Simulation summary

PBEsol gives Ni substituting for Ag (next to 12 Ag) in LiAg7 (space group Fm-3m) (1 in 28) (remark: doubtful: it includes the strain energy of another functional's geometry) a substitution energy E_sub of 0.77 eV.